DFT results

Mn$_{3}$TeO$_{8}$ (P2, #3), $\mathrm{V_{O}}^{0}$ (site 1 of 4), 24-atom cell
functional: r2SCAN
density of states within about 0.4 eV of the Fermi level: 0.181 states/eV per atom
spin polarisation near the Fermi level: 99.40 %
net spin moment of the cell: 24 μB
largest spin moment on one atom: 3.867 μB

HfWZn$_{4}$ (F$\bar{4}$3m, #216), $\mathrm{Hf_{Zn}}^{0}$, 24-atom cell
functional: WC
density of states within about 0.4 eV of the Fermi level: 0.597 states/eV per atom

MgLa2N2 (I4/mmm)
functional: HISS
density of states within about 0.4 eV of the Fermi level: 0.249 states/eV per atom

VAgGa (P4/nmm, #129)
functional: optPBE-vdW
density of states within about 0.4 eV of the Fermi level: 0.527 states/eV per atom